Computed values

We ran SG4 on RhTi2 (space group I4/mmm) (ε_biax = -3.6% in the (001) plane, all other strains zero) (remark: without LO-TO splitting) and found that its ω_max(Γ) is 376 1/cm.
When NaSbSe2 (space group R-3m) is calculated with DFT-PBEsol (remark: without LO-TO splitting), the ω_max(Γ) is 190 1/cm.
We ran DFT (r2SCAN) on Sc2ZrN3 (space group Immm) (-1% uniaxial strain along [010]) (remark: without LO-TO splitting) and found that its ω_max(Γ) is 552 1/cm.
When MnCo (space group Pm-3m) is calculated with DFT (r2SCAN) (remark: without LO-TO splitting), the ω_max(Γ) is 279 1/cm.